DFT results

r²SCAN gives CdTiTeO$_{6}$ (space group P312) a formation energy per atom of -1.92 eV atom⁻¹.

r2SCAN+rVV10 gives WF$_{3}$ (space group C2/m) a formation energy per atom of -2.33 eV atom⁻¹.

PBEsol predicts that CsRb3Tl2In2Te4 (space group Pm) has a formation energy per atom of -0.57 eV atom⁻¹.

PBEsol gives ScZrZn$_{2}$ (space group Fm$\bar{3}$m) a formation energy per atom of -0.32 eV atom⁻¹.

MACE-MPA-0 (machine-learned potential) gives ordered In$_{0.75}$Ga$_{0.25}$N (space group P$\bar{4}$3m) a formation energy per atom of -0.07 eV atom⁻¹.

r2SCAN+D3(BJ) predicts that InGaTe$_{5}$ (space group Cmc2$_{1}$) has a formation energy per atom of -0.29 eV atom⁻¹.

r²SCAN gives Mg$_{3}$HfPd$_{4}$ (space group P4/mmm) a formation energy per atom of -0.71 eV atom⁻¹.

PBEsol predicts that ordered RbNaS$_{0.5}$Te$_{0.5}$ (space group P4mm) has a formation energy per atom of -1.01 eV atom⁻¹.

optB88-vdW gives Pd2AgSn2 (space group P-3m1) a formation energy per atom of -0.21 eV atom⁻¹.

MS0 gives LuGaO$_{3}$ (space group R$\bar{3}$c) a formation energy per atom of -2.76 eV atom⁻¹.

LDA gives V2SSe2Te (space group P3m1) (remark: doubtful) a formation energy per atom of -0.69 eV atom⁻¹.

PBEsol gives RbMgScCl$_{6}$ (space group P312) a formation energy per atom of -2.11 eV atom⁻¹.

PBEsol gives PdAuPtSn2 (space group P3m1) a formation energy per atom of -0.39 eV atom⁻¹.

PET-OMat-S (machine-learned potential) gives VMoSi2C4 (space group P3m1) a formation energy per atom of 0.07 eV atom⁻¹.

AM05 predicts that Sn2Si3 (space group Cm) (remark: doubtful: it includes the strain energy of another functional's geometry) has a formation energy per atom of 0.13 eV atom⁻¹.

r²SCAN predicts that V$_{2}$MnIr$_{2}$Ru (space group I4mm) (remark: doubtful: it relaxed to a cell whose proportions differ from the given one's by over 8%) has a formation energy per atom of -0.41 eV atom⁻¹.

vdW-DF-cx predicts that La$_{2}$AlSi$_{2}$ (space group Immm) has a formation energy per atom of -0.69 eV atom⁻¹.

r2SCAN+rVV10 gives Cu$_{2}$InScO$_{4}$ (space group C2/m) a formation energy per atom of -1.98 eV atom⁻¹.

LDA gives NbWS$_{3}$Se (space group P3m1) a formation energy per atom of -0.99 eV atom⁻¹.

PBEsol gives MgZrGa2 (space group P4/mmm) a formation energy per atom of -0.48 eV atom⁻¹.

PBEsol gives FeCo$_{3}$Ni$_{2}$ (space group P2/m) a formation energy per atom of 0.01 eV atom⁻¹.

rVV10 predicts that VSnS$_{3}$Se (space group P3m1) has a formation energy per atom of -0.60 eV atom⁻¹.

HSE06 gives Ta$_{2}$TiAlN$_{2}$ (space group P4/nmm) a formation energy per atom of -0.70 eV atom⁻¹.

r2SCAN+SOC predicts that ordered PbSe$_{0.5}$Te$_{0.25}$S$_{0.25}$ (space group Cm) (remark: doubtful: it includes the strain energy of another functional's geometry) has a formation energy per atom of -0.57 eV atom⁻¹.